At the r²SCAN level, Be substituting for Ga paired with Mn substituting for Ga in gallium nitride (charge +1, Cs symmetry, atom: the defect's Be, with 3 N as neighbours) shows an Einstein frequency along the stiffest axis (all other atoms fixed) of 629 cm^-1, a ν̃_E (intermediate-stiffness axis, all other atoms fixed) of 619 cm^-1 and an Einstein wavenumber along the softest principal axis (all other atoms fixed) of 396 cm^-1.
At the r²SCAN level, Al substituting for La paired with Sr substituting for La in hexagonal lanthana in P-3m1 (charge -1, C1 but nearly Cs symmetry, atom: the defect's Al, with 4 O as neighbours) shows an Einstein frequency along the stiffest axis (all other atoms fixed) of 509 cm^-1, a ν̃_E (intermediate-stiffness axis, all other atoms fixed) of 497 cm^-1 and an Einstein wavenumber along the softest principal axis (all other atoms fixed) of 459 cm^-1.
According to r²SCAN, S on C's site next to S on C's site in C in Fd-3m (charge -1, Cs symmetry, atom: the defect's S, with 6 C and 1 S as neighbours) has an Einstein frequency along the stiffest axis (all other atoms fixed) of 781 cm^-1, a ν̃_E (intermediate-stiffness axis, all other atoms fixed) of 605 cm^-1 and an Einstein wavenumber along the softest principal axis (all other atoms fixed) of 505 cm^-1.
At the r²SCAN level, B on C's site next to B on Si's site in 3C-SiC in F-43m (3C polytype, charge 0, C3v symmetry, atom: the defect's B nearest to Si, with 3 Si as neighbours) shows an Einstein frequency along the stiffest axis (all other atoms fixed) of 809 cm^-1, a ν̃_E (intermediate-stiffness axis, all other atoms fixed) of 808 cm^-1 and an Einstein wavenumber along the softest principal axis (all other atoms fixed) of 410 cm^-1.
At the HSE06 at r2SCAN's lattice level, Ge substituting for Al paired with O substituting for N in aluminum nitride (charge 0, Cs symmetry, atom: the defect's O, with 3 Al as neighbours) shows an Einstein frequency along the stiffest axis (all other atoms fixed) of 631 cm^-1.
According to r²SCAN, Si substituting for Al paired with Si substituting for Al in alpha-aluminum oxide in R-3c (charge -2, C3 symmetry, atom: the defect's Si, with 3 O and 1 Si as neighbours) has an Einstein frequency along the stiffest axis (all other atoms fixed) of 680 cm^-1, a ν̃_E (intermediate-stiffness axis, all other atoms fixed) of 680 cm^-1 and an Einstein wavenumber along the softest principal axis (all other atoms fixed) of 578 cm^-1.
According to r²SCAN, C substituting for O paired with Si substituting for Ga in monoclinic gallium(III) oxide (charge -1, at a 4-fold site of O and a 4-fold site of Ga, Cs symmetry, atom: the defect's C, with 1 Si and 3 Ga as neighbours) has an Einstein frequency along the stiffest axis (all other atoms fixed) of 930 cm^-1, a ν̃_E (intermediate-stiffness axis, all other atoms fixed) of 688 cm^-1 and an Einstein wavenumber along the softest principal axis (all other atoms fixed) of 625 cm^-1.
At the r²SCAN level, Al substituting for Ga paired with a vacancy on the Ga sublattice in IGZO in P2/m (Ga and Zn ordered in rows, charge -3, C1 symmetry, atom: the defect's Al, with 5 O as neighbours) shows an Einstein frequency along the stiffest axis (all other atoms fixed) of 566 cm^-1, a ν̃_E (intermediate-stiffness axis, all other atoms fixed) of 478 cm^-1 and an Einstein wavenumber along the softest principal axis (all other atoms fixed) of 342 cm^-1.
According to r²SCAN, N substituting for O paired with Si substituting for Y in C-type yttria (charge 0, C1 symmetry, atom: the defect's Si, with 3 O and 1 N as neighbours) has an Einstein frequency along the stiffest axis (all other atoms fixed) of 570 cm^-1, a ν̃_E (intermediate-stiffness axis, all other atoms fixed) of 519 cm^-1 and an Einstein wavenumber along the softest principal axis (all other atoms fixed) of 510 cm^-1.